DFT results

Within PET-OMAD-S+D3(BJ) (machine-learned potential), Al2SeS [P-6m2] is found to have an incompressibility of 38 GPa.
Within DFT (LDA), alpha-cristobalite germanium oxide [P4_12_12, tetragonal] (remark: doubtful: it includes the strain energy of another functional's geometry) is found to have a relative energy E_rel (reference: C2221 structure) of -33.49 meV atom⁻¹.
HfWS3Se [P3m1, trigonal] (keeping the ReWS3Se lattice) was studied in PBE+D3(BJ), where its total DOS at the Fermi energy equals 0.214 states/eV per atom.
In3GaSe4 [P3m1, trigonal] (+2% uniaxial deformation along [11-20]) was studied in DFT (LDA) (remark: doubtful: the gap is so narrow that the bands may be crossed or inverted), where its theoretical direct band gap equals 0.059 eV.
Be3Ga [P-6m2, hexagonal] was studied in MACE-MPA-0 (machine-learned potential) (remark: doubtful: it relaxed to a cell whose proportions differ from the given one's by over 8%; without LO-TO splitting), where its ω_max(Γ) equals 547 cm^-1.
Within PBE+D3, In3GaTe4 [P3m1, trigonal] (-3% equibiaxial strain in (0001)) (remark: doubtful) is found to have an electron effective mass of 0.09 m_e.
Within DFT-PBE, cubic cadmium(II) sulfide [F-43m, cubic] (-1.5% equibiaxial strain in (110)) is found to have a theoretical bandgap energy of 1.0 eV. Experiment gives unstrained CdS (sphalerite, F-43m) a band gap of 2.42 eV (298 K).
Within DFT-PBE, CdZnSSe [Pmm2, orthorhombic] (ε = +1.6% along [001], all other strain components zero) (remark: doubtful) is found to have a low-frequency dielectric constant of 11.
Within DFT (LDA), VSnS4 [P-3m1] (remark: doubtful) is found to have a density of states N(E) averaged over approximately E_F ± 0.2 eV of 0.338 states/eV per atom and a degree of spin polarisation around E_F of 66.64 %.
titanium orthosilicate [F-43m, cubic] (under 1.5 GPa pressure) was studied in DFT-PBEsol (remark: without LO-TO splitting), where its ω_max(Γ) equals 1091 cm^-1.
Within DFT-PBE, titanium mononitride (+0.8% uniaxial deformation along [001]) is found to have a density of states N(E) averaged over approximately E_F ± 0.2 eV of 0.427 states/eV per atom, a mean magnitude of the group velocity on the Fermi surface of 6.983 10⁵ m/s, a strain energy of 1.040 meV atom⁻¹ and a uniaxial stress (tension positive) of 4.266 GPa.
Within DFT-PBEsol, GeSi2O6 [C222, orthorhombic] is found to have a d_max from Si to its first coordination shell of 1.630 Å.
Within DFT (LDA), PbHfO2S [P4/mmm] (at 6 GPa) is found to have an a-axis lattice constant of 4.007 Å, a lattice constant c of 4.945 Å, a theoretical density of 9.406 g/cm³, a mean nearest-neighbour distance of 2.263 Å, a shortest Pb–X distance (X in the first shell) of 2.833 Å and a d_max from Pb to its first coordination shell of 3.182 Å.
rock-salt potassium iodide was studied in DFT-PBEsol, where its Hill-averaged shear modulus G_H equals 6.16 GPa, its Young's modulus E in the Hill approximation equals 15.83 GPa, its second-order elastic constant C11 equals 29.80 GPa, its second-order elastic constant C12 equals 3.49 GPa and its second-order elastic constant C44 equals 3.50 GPa. Experiment gives it a shear modulus of 5.96 GPa (NaCl structure, polycrystal, 298 K, Voigt-Reuss-Hill average of single-crystal constants, from single-crystal elastic constants), a Young's modulus of 14 GPa, a C11 of 27.55 GPa (single crystal, 298 K), a C12 of 4.3 GPa (cubic, single crystal, 298 K) and a C44 of 3.7 GPa (cubic, single crystal, 298 K).
Within DFT (LDA), In4SbAs2P [P-42m, tetragonal] is found to have a volume of 28 Å3/atom.
Sn3CSi [R3m, rhombohedral] was studied in vdW-DF-cx, where its density of states N(E) averaged over approximately E_F ± 0.2 eV equals 0.230 states/eV per atom.